Computed values

DFT (r2SCAN) run on cubic O3Y2, substitutional Al on the Y site paired with substitutional N on the O site (Al(Y)–N(O)), charge state -1, at the Y site coordinated by 6 O at 2.25–2.33 Å (remark: such values missed their lab check, which had only other elements) finished: initial-state ΔBE(Y 3d) vs. defect-free crystal (single atom at r = 2.8 Å from defect center) = -0.51 eV, initial-state ΔBE(Y 3d) vs. defect-free crystal (single atom at r = 2.9 Å from defect center) = -0.60 eV, initial-state ΔBE(Y 3d) vs. defect-free crystal (single atom at r = 3.0 Å from defect center) = -0.35 eV, initial-state ΔBE(Y 3d) vs. defect-free crystal (single atom at r = 3.6 Å from defect center) = -0.39 eV, initial-state ΔBE(Y 3d) vs. defect-free crystal (single atom at r = 3.8 Å from defect center) = -0.37 eV, initial-state ΔBE(Y 3d) vs. defect-free crystal (single atom at r = 3.9 Å from defect center) = -0.14 eV